Simulation summary

Compound; Case; Theory; Remark; Shortest Zn–O bond length [Å]; Maximum bond distance r_max(Zn–O) [Å]; Surface–adsorbate Zn–N bond length [Å]
hydroxyl-terminated wurtzite ZnO(0001) with bridging OH at a surface density of 5.6 nm⁻²; "surface Zn atom (bonded to 3 O, and to N of the adsorbate; 1.2 Å below the adsorbate-free surface's top heavy atom) beside the adsorbed product of the step O-Ga(NMe2)2* + H2O → O-Ga(NMe2)(OH)* + HNMe2 (earlier: Ga(NMe2)3 monomer binds at O-H and loses NMe2 as HNMe2), areal coverage of 0.92 per square nanometer"; r2SCAN+rVV10; "the slab has an unscreened polarization field; the product may have lower forms"; 1.96; 2.04; 2.03